Calculated properties

r2SCAN gives Cu₂ScLuO₂Se₂ (space group P4mm) (remark: without LO-TO splitting) a highest-frequency Γ mode without LO–TO splitting of 561 cm⁻¹.

r2SCAN gives Ga₃InSc₂N₆ (space group P3̄m1) (remark: without LO-TO splitting) a highest-frequency Γ mode without LO–TO splitting of 681 cm⁻¹.

PET-OMAD-S (machine-learned potential) gives antiperovskite Mg₃NBi (remark: without LO-TO splitting) a highest-frequency Γ mode without LO–TO splitting of 416 cm⁻¹.

PBEsol gives RuV₃ (space group Immm) (remark: without LO-TO splitting) a highest-frequency Γ mode without LO–TO splitting of 312 cm⁻¹.

r2SCAN predicts that Pt₂Mn₃ (space group P4/mmm) (remark: not the ground state; doubtful; without LO-TO splitting) has a highest-frequency Γ mode without LO–TO splitting of 261 cm⁻¹.

PET-OMat-S (machine-learned potential) gives Sc₂Se₃ (space group Immm) (+0.5% [010] uniaxial strain) (remark: without LO-TO splitting) a highest-frequency Γ mode without LO–TO splitting of 267 cm⁻¹.

PET-OMat-S (machine-learned potential) predicts that BaPbSe2 (space group P4/mmm) (remark: without LO-TO splitting) has a highest-frequency Γ mode without LO–TO splitting of 146 cm⁻¹.

PBEsol gives Hg₂PdRb₂Cl₈ (space group C2/m) (sheared by +0.75% between the [010] and [001] axes) (remark: without LO-TO splitting) a highest-frequency Γ mode without LO–TO splitting of 341 cm⁻¹.

r2SCAN+D3(BJ) gives GeSbS₃ (space group R3̄) (fixed GeSbSe₃ cell) (remark: without LO-TO splitting) a highest-frequency Γ mode without LO–TO splitting of 379 cm⁻¹.

PBEsol gives L12 Fe₃Ge ((001) biaxial strain, ε = +0.8%) (remark: without LO-TO splitting) a highest-frequency Γ mode without LO–TO splitting of 285 cm⁻¹.

PBEsol predicts that Ga₂Ag₂SSe₃ (space group C2) ((001) biaxial strain, ε = +0.8%) (remark: without LO-TO splitting) has a highest-frequency Γ mode without LO–TO splitting of 326 cm⁻¹.

r2SCAN predicts that ordered Ga₀.₅Al₀.₅N (space group I4̄2d) (remark: without LO-TO splitting) has a highest-frequency Γ mode without LO–TO splitting of 730 cm⁻¹.

PBEsol gives Ca₃SrTe₂S₂ (space group Cmmm) ((001) biaxial strain, ε = +1.5%) (remark: without LO-TO splitting) a highest-frequency Γ mode without LO–TO splitting of 258 cm⁻¹.

HSE06 predicts that TaNaF₆ (space group Fm3̄m) (remark: without LO-TO splitting) has a highest-frequency Γ mode without LO–TO splitting of 714 cm⁻¹.

EAM (force field) gives AlCu₂Pt₂ (space group I4/mmm) (fixed Co₂Cu₂Al cell) (remark: without LO-TO splitting) a highest-frequency Γ mode without LO–TO splitting of 305 cm⁻¹.

PET-OMat-S (machine-learned potential) gives CoHf₂N (space group Cmcm) (remark: without LO-TO splitting) a highest-frequency Γ mode without LO–TO splitting of 498 cm⁻¹.

PET-OMAD-S (machine-learned potential) gives ZnLiAs (space group P6₃mc) (remark: without LO-TO splitting) a highest-frequency Γ mode without LO–TO splitting of 313 cm⁻¹.

r2SCAN+D4 gives antifluorite Mg₂C ((001) biaxial strain, ε = +1.5%) (remark: without LO-TO splitting) a highest-frequency Γ mode without LO–TO splitting of 396 cm⁻¹.

MACE-MPA-0 (machine-learned potential) gives NbWC₂ (space group Pmm2) (remark: without LO-TO splitting) a highest-frequency Γ mode without LO–TO splitting of 567 cm⁻¹.

LDA gives CaAuAg (space group Imm2) (remark: without LO-TO splitting) a highest-frequency Γ mode without LO–TO splitting of 218 cm⁻¹.

r2SCAN predicts that LiYS2 (space group I41/amd) (+1.6% biaxial strain in the (001) plane) (remark: without LO-TO splitting) has a highest-frequency Γ mode without LO–TO splitting of 274 cm⁻¹.

MACE-MPA-0 (machine-learned potential) gives CdCs₂GeS₄ (space group I4̄) (remark: without LO-TO splitting) a highest-frequency Γ mode without LO–TO splitting of 330 cm⁻¹.

PBEsol gives ZnBaBO₃F (space group P6̄) ((112̄0) biaxial strain, ε = +3%) (remark: without LO-TO splitting) a highest-frequency Γ mode without LO–TO splitting of 1227 cm⁻¹.

r2SCAN+D3(BJ) predicts that SiSSe (space group Cmmm) (under 8 GPa pressure) (remark: without LO-TO splitting) has a highest-frequency Γ mode without LO–TO splitting of 622 cm⁻¹.